crystal & space group & functional & remark & result \\
\hline
Pnma CaZrO3(010) on F-43m TiCoSb(100), fit 2 & - & r²SCAN+rVV10 & - & work per unit area to separate the interface into two free surfaces 1.96 J/m2; minimum atom–atom distance between film and substrate 1.90 Å; interface dipole Δ -0.561 eV \\
Al on Si(111) & - & DFT (r2SCAN) & - & specific interfacial energy 0.899 J/m2 \\
Ca(111) on Ta2C(0001) & - & r²SCAN+rVV10 & - & reversible work per unit area to separate the interface into two free surfaces 2.22 J/m2; metal–substrate work of adhesion W_a (not exceeding 2σ_metal) 1.12 J/m2; angle of contact 0 degrees; interfacial separation 2.88 Å \\
Fm-3m PbS(100) on Cmcm YBO3(100) & - & r²SCAN+rVV10 with HSE06 band edges & - & VBO (PbS relative to YBO3) 2.98 eV; CBO (PbS relative to YBO3) -3.69 eV \\
cubic Cs2PtCl6(111) on top of trigonal HfS2(0001) & - & r²SCAN+rVV10 & - & work per unit area to separate the interface into two free surfaces 0.256 J/m2; minimum atom–atom distance between film and substrate 3.69 Å; interface dipole Δ -0.153 eV \\
cubic InSb(110) on top of cubic Mg2Sn(110) & - & r²SCAN+rVV10 & - & work per unit area to separate the interface into two free surfaces 1.18 J/m2; minimum atom–atom distance between film and substrate 2.87 Å; interface dipole Δ 0.263 eV \\
cubic Co2MnGe(110)/cubic Rb2Se(110) & - & r²SCAN+rVV10 with HSE06 band edges & this method failed a lab check: a barrier's change between two metals on one substrate & barrier height Φ_Bn 0.162 eV; barrier height Φ_Bp 2.47 eV \\
a-Al2O3–MnPt interface & - & DFT (r2SCAN) & a learned potential made the glass & vacuum work function of the electrode cleaved from the insulator 4.70 eV; work of adhesion W_ad for rigid separation 1.68 J/m2 \\
cubic NbN(100)/cubic MnS(100) & - & r²SCAN+rVV10 with HSE06 band edges & this method failed a lab check: a barrier's change between two metals on one substrate & barrier height Φ_Bn 1.20 eV; barrier height Φ_Bp 1.62 eV \\
Aea2 Si2CN4(100) on I-42d CuInTe2(110) & - & r²SCAN+rVV10 & - & work per unit area to separate the interface into two free surfaces 0.729 J/m2; minimum atom–atom distance between film and substrate 2.09 Å; interface dipole Δ 0.739 eV \\
monoclinic yttrium zirconium nitride (YZr5N6) & C2/m & DFT (r2SCAN) & - & formation energy per atom -1.94 eV/atom \\
cubic SrS(100) on top of trigonal Ge2Sb2Te5(0001) & - & r²SCAN+rVV10 & - & work per unit area to separate the interface into two free surfaces 0.322 J/m2; minimum atom–atom distance between film and substrate 3.51 Å; interface dipole Δ -0.352 eV \\
cubic Cu(111) on top of cubic Mg2Si(111) & - & r²SCAN+rVV10 & - & minimum atom–atom distance between film and substrate 2.55 Å; interface dipole Δ 2.00 eV \\
Fm-3m Pt(111) on Ama2 Sr2GeSe4(010) & - & r²SCAN+rVV10 & this method failed a lab check: work of separation & work per unit area to separate the interface into two free surfaces 1.36 J/m2 \\
β-AlGaO3/β-Al1.5Ga0.5O3 on β-AlGaO3(001) & - & a dielectric-dependent hybrid + SOC & this method failed a lab check: barrier for holes & VBO (β-AlGaO3 relative to β-Al1.5Ga0.5O3) 0.181 eV \\
Sn(100) on KBr(001) (rock salt structure) & - & r²SCAN+rVV10 with HSE06 band edges & - & barrier height Φ_Bn 2.81 eV \\
AlxGa1−xAs (x = 0.0625)/GaAs heterojunction on a (110) GaAs substrate & - & HSE06 + SOC & - & CBO (GaAs relative to Al0.0625Ga0.9375As) -0.0348 eV; VBO (Al0.0625Ga0.9375As relative to GaAs) -0.0380 eV; calculated E_g(Al0.0625Ga0.9375As) 1.38 eV; calculated E_g(GaAs) 1.30 eV \\
orthorhombic BeAl2O4(100) on a hexagonal MoS2(0001) substrate & - & r²SCAN+rVV10 with HSE06 band edges & - & VBO (BeAl2O4 relative to MoS2) -0.818 eV; CBO (BeAl2O4 relative to MoS2) 6.14 eV \\
Ibam Na3AgO2(011) on I-42d CuGaSe2(101), fit 2 & - & r²SCAN+rVV10 & - & work per unit area to separate the interface into two free surfaces 1.38 J/m2; minimum atom–atom distance between film and substrate 1.84 Å; interface dipole Δ -2.71 eV \\
cubic PtP2(110) on a TiO2(112) [I41/amd] substrate & - & r²SCAN+rVV10 with HSE06 band edges & - & VBO (PtP2 relative to TiO2) 2.66 eV; CBO (PtP2 relative to TiO2) 0.829 eV \\
trigonal Nd2O3(0001) on a hexagonal ZnO(0001)B substrate, coincidence cell 2 & - & r²SCAN+rVV10 with HSE06 band edges & 4f levels left out & VBO (Nd2O3 relative to ZnO) 0.549 eV; CBO (Nd2O3 relative to ZnO) 3.30 eV \\
trigonal Mg3Sb2(0001) on top of cubic GaAs(111)A, coincidence cell 3 & - & r²SCAN+rVV10 & - & work per unit area to separate the interface into two free surfaces 0.993 J/m2; minimum atom–atom distance between film and substrate 2.65 Å; interface dipole Δ -0.770 eV \\
hexagonal Ru(10-10) on top of monoclinic LaNbO4(110) & - & r²SCAN+rVV10 & this method failed a lab check: work of separation & work per unit area to separate the interface into two free surfaces 1.15 J/m2 \\
PbI2 on GeBi2Te4 & - & r²SCAN+rVV10 & - & E_b 10.6 meV/Å²; interlayer spacing 3.76 Å; interface dipole Δ -0.0564 eV \\
tetragonal HfSiS(001) on top of cubic InP(110) & - & r²SCAN+rVV10 & this method failed a lab check: work of separation & work per unit area to separate the interface into two free surfaces 0.297 J/m2 \\
CoSi/GaSb(001) interface & - & DFT (r2SCAN) & - & specific interfacial energy 1.44 J/m2 \\
cubic Co2MnSi(110) on top of tetragonal MnO2(110) & - & r²SCAN+rVV10 & - & minimum atom–atom distance between film and substrate 1.69 Å; interface dipole Δ -2.29 eV \\
a-HfO2–LaTi interface & - & DFT (r2SCAN) & a learned potential made the glass; this method failed a lab check: effective work function on HfO₂ & metal gate effective work function 3.26 eV \\
cubic Sc3InN(111) on top of trigonal ZrS2(0001) & - & r²SCAN+rVV10 & - & minimum atom–atom distance between film and substrate 2.56 Å; interface dipole Δ -1.38 eV \\
β-In0.25Ga1.75O3/β-AlGaO3 on β-Ga2O3(010) & - & a dielectric-dependent hybrid + SOC & this method failed a lab check: barrier for holes & VBO (β-In0.25Ga1.75O3 relative to β-AlGaO3) -0.0173 eV \\
orthorhombic ZrSi2(021) on top of tetragonal AlGaAs2(112) [zincblende (110)] & - & r²SCAN+rVV10 & this method failed a lab check: work of separation & work per unit area to separate the interface into two free surfaces 1.20 J/m2 \\
hexagonal CdS(0001)A on top of rhombohedral Al2O3(0001) & - & r²SCAN+rVV10 & - & work per unit area to separate the interface into two free surfaces 1.08 J/m2; minimum atom–atom distance between film and substrate 2.33 Å; interface dipole Δ -0.223 eV \\